r2SCAN+rVV10 run on polar Pca2_1 Hf0.5Zr0.5O2(001) slab between the N faces of two TiN(111) electrodes shorted together, 8 cation planes thick, ordered alloy, rock-salt TiN strained to fit the film, abrupt single-domain model, polarization counted from cubic fluorite, with 1 O removed for each outermost cation at its top interface, polarized toward the top interface, at the interface that the polarization points toward (remark: not checked against measurements; an electrode reconstructed; the film reconstructed here) finished: areal density of contacts from the film's Zr to the electrode's Ti = 12.6 per nm², shortest length of contacts from the film's Zr to the electrode's Ti = 2.78 Å, mean length of contacts from the film's Zr to the electrode's Ti = 3.25 Å, areal density of contacts from the film's Hf to the electrode's Ti = 12.6 per nm², shortest length of contacts from the film's Hf to the electrode's Ti = 2.81 Å, mean length of contacts from the film's Hf to the electrode's Ti = 3.26 Å